formula & space group & case & experiment & functional & remark & formation energy per atom [eV/atom] \\
\hline
CoTiF6 & Fm-3m & - & - & r2SCAN+rVV10 & not the ground state & -3.1 \\
Mo$_{2}$Co & #225 & - & - & AM05 & - & 0.7 \\
Fe$_{2}$PtMn & #139 & - & - & DFT-PBE & not the ground state & -0.1 \\
CsNaNb2O6 & P4/mmm & - & - & DFT-PBE & doubtful: it includes the strain energy of another functional's geometry & -2.4 \\
Hg$_{6}$Sb$_{3}$As & #166 & - & - & SevenNet-l3i5 (machine-learned potential) & - & 0.2 \\
SnGe3Si2N8 & Pm & - & - & DFT-PBEsol & doubtful: it includes the strain energy of another functional's geometry & -0.4 \\
GaAl2N3 & Cm & Cm order with 39% unlike pairs & - & PBEsol+D3 & doubtful: it includes the strain energy of another functional's geometry & -1.4 \\
alpha-GaAsO$_{4}$ & - & - & formation enthalpy = -240.6 kcal/mol, or -1.739 eV/atom (298 K) & DFT (LDA) & doubtful: it includes the strain energy of another functional's geometry & -1.6 \\